DFT results

ferroelectric orthorhombic (Pca2_1) Hf0.5Zr0.5O2(111) sandwiched between short-circuited Ni(111) electrodes, 6 cation planes thick, ordered alloy, fcc Ni strained to fit the film, abrupt single-domain model, polarization counted from cubic fluorite, at the interface that the polarization points away from / r²SCAN+rVV10 (remark: not checked against measurements) / areal density of Hf(film)–Ni(electrode) contacts: 13.3 per nm² / minimum distance between Hf in the film and Ni in the electrode: 2.86 Å / average contact length d_avg from hafnium in the film to nickel in the electrode: 3.16 Å